Calculated properties

- Ba2TmBiO6 (R-3, #148): DFT (PBE) calculated density 7.78 g/cc, formation energy ΔEcp relative to the most competing phases -81 meV/atom
- BaZnH4 (F-43m): DFT (r2SCAN) calculated density 3.90 g/cc, formation energy ΔEcp relative to the most competing phases 82 meV/atom, cohesive energy of the solid 2.51 eV per atom
- Ba4CrF10 (I4, #79): r2SCAN+U calculated density 4.36 g/cc
- CdThF6 (Cmmm, #65): DFT (r2SCAN) calculated density 7.61 g/cc, cohesive energy of the solid 5.23 eV per atom